DFT results

- (101) face of alpha-cristobalite SiO2 carrying 4.9 hydroxyls per square nanometre as single silanols, C atom (in C8H19MoN2; bonded to N and 3 C; one of 2 alike) of the adsorbed product of the step O-Mo(NtBu)2(NMe2)* → O-MoH(NtBu)2* + MeN=CH2 (earlier: Mo(NtBu)2(NMe2)2 binds at O-H and loses NMe2 as HNMe2), surface coverage 0.61 nm⁻²: r2SCAN ΔSCF on r2SCAN+rVV10 geometries (remark: not checked against measurements; the product may have lower forms) core-level C 1s binding-energy shift (relative to C bonded to N and 3 C in gaseous Mo(NtBu)2(NMe2)2) 0.18 eV, initial-state part of the C 1s shift (relative to C bonded to N and 3 C in gaseous Mo(NtBu)2(NMe2)2) 0.62 eV, final-state (screening) part of the C 1s shift (relative to C bonded to N and 3 C in gaseous Mo(NtBu)2(NMe2)2) -0.44 eV
- interstitial Ir in organosilicate glass (SiCOH) with a CH3/Si ratio of 2/3, Fermi energy at midgap: r2SCAN+rVV10 on r2SCAN geometries (remark: not checked against measurements; the glass is a bond-switching model) thermodynamically stable charge state 0.00 e
- corundum (aluminum oxide), Br at the O position, net magnetization 0 μB (q = +5), 1 μB (q = +4): HISS (remark: it has rearranged away from the named sites; one charge is never the lowest (negative U); an unsure charge correction; such barriers missed their lab check, and real ones can be far lower) classical barrier to hole trapping by the defect in charge state +4, from configuration-coordinate curves 0.07 eV, Marcus barrier height for hole trapping at the defect with charge +4 0.05 eV
- pair of neutral As and Ir atoms in vacuum, lowest state found, referenced to the free atoms: scalar-relativistic PBE0 (remark: not checked against measurements; lacks spin-orbit coupling, which matters here) energy relative to the separated atoms at R = 1.6 Å 6.217 eV, energy relative to the separated atoms at R = 1.8 Å -1.179 eV, energy relative to the separated atoms at R = 2 Å -3.272 eV
- pristine TiN(100), reaction [C4H12NSi]* + Mo(NtBu)2(NMe2)2 → NMe2* + [C4H12NSi]Mo(NtBu)2(NMe2)* (Mo(NtBu)2(NMe2)2 = bis(tert-butylimido)bis(dimethylamido)molybdenum) at a full inhibitor layer of bis(dimethylamino)dimethylsilane (bound by SiMe2(NMe2)2 → SiC4H12N* + C2H6N*; 1.1 per nm²), cell footprint 1.78 nm²: r2SCAN+rVV10 (remark: not checked against measurements; other bonds change too) reaction energy from the separated reactants to the adsorbed products 1.00 eV
- BuOH adsorbed on 4H-SiC(0001), with one OH on each top Si atom, not dissociated, surface concentration 1.02E14 cm-2: r2SCAN+rVV10 (remark: an idealized termination) minimum H-bond length, surface O-H···O (H···acceptor distance) 1.62 Å, largest O-H bond length change upon adsorption 0.015 Å
- rutile TiO2 with 4 Ti replaced by Sc and 4 by Ta in a supercell of 8 formula units, most stable of the configurations tested, unstressed P-421m structure: HSE06 on r2SCAN+rVV10 geometries (remark: not checked against measurements) calculated band-gap energy 4.77 eV
- vacuum-separated HfO2 (010) slab containing 6 cation planes and constructed from the antipolar orthorhombic structure (space group Pbca), planes indexed using lattice constants 10.0, 5.2, 5.0 Å, after adsorption of 5 H2O on each face of the 50 Å² cell: r2SCAN+rVV10 (remark: not checked against measurements) mean cation–anion bond length in cation layer 1 (numbered from the surface, average of the two faces) 2.129 Å, mean cation–anion bond length in cation layer 2 (numbered from the surface, average of the two faces) 2.133 Å, mean cation–anion bond length in cation layer 3 (numbered from the surface, average of the two faces) 2.133 Å